Calculated properties

Tc₃Mo₂La₅BaLiO₁₈ [P1] was studied in HSE06, where its calculated electronic band gap equals 1.6 eV.

CoSe [P3̄m1] was studied in r²SCAN+rVV10, where its calculated electronic band gap equals 0.4 eV.

Ca5Fe6O14 [Cm] was studied in r²SCAN, by a search for non-collinear orders, where its M_tot (noncollinear) equals 0.00 μB per formula unit.

Within PBEsol, CrSrC₂ [P6₃/mmc] is found to have a ΔEf of 0.1 eV/atom.

HfY₂S₅ [Pnma] was studied in r²SCAN+rVV10, where its theoretical density equals 5.36 g/cm3 and its cohesive energy equals 6.05 eV/atom.

Within r²SCAN+U, Ti₂HfO₅ [C2/c] is found to have a ΔEf of -3.4 eV/atom.

Be₃Rh₄Li₁₈H₁₅ [I4mm] was studied in r²SCAN (remark: the crystal is unstable), where its H₂ release energy equals 1.73 eV per molecule.

ZnAl2Te4 [I-4] was studied in r²SCAN+rVV10, where its theoretical density equals 4.91 g/cm3, its energy relative to the most stable decomposition products equals -24 meV/atom and its cohesive energy equals 3.29 eV/atom. Measurements on ZnAl2Te4 (I-4) find a density of 4.95 g/cm³ (defect chalcopyrite, structure uncertain).

Within r²SCAN, GaNi₄CoTe₂ [R3̄m] is found to have a net magnetization of 0.0 Bohr magnetons per atom.

PtSc2ZrO6 [Cm] was studied in r²SCAN, where its atomic volume equals 12 Å³/atom.

NiCd₂O₃ [P3̄m1] was studied in r²SCAN+U, where its largest local moment equals 1.70 Bohr magnetons, its spontaneous magnetization equals 0.00 T and its E(lowest non-FM order) − E(FM) equals -3 meV per magnetic atom.

Ti₂Cr₂La₃Sr₂N₁₀ [I4/mmm] was studied in r²SCAN (remark: the magnetic order is undecided), where its largest local moment equals 1.21 Bohr magnetons, its spontaneous magnetization equals 0.00 T, its magnitude of the spin polarisation P at the Fermi energy equals 0.00 % and its E(lowest non-FM order) − E(FM) equals -3 meV per magnetic atom.

Within r²SCAN, VInO₄ [I4₁/a] is found to have a calculated electronic band gap of 2.0 eV.

LaMo3N5 [P1] was studied in r²SCAN, where its ΔEf equals -0.9 eV/atom.

La₂Ba₃Sb₄ [P2₁2₁2₁] was studied in r²SCAN, where its ΔEf equals -1.4 eV/atom.

Na₄OCNI₃ [Pnma] was studied in HSE06, where its calculated smallest direct gap equals 4.52 eV and its calculated fundamental gap including spin–orbit effects equals 4.27 eV.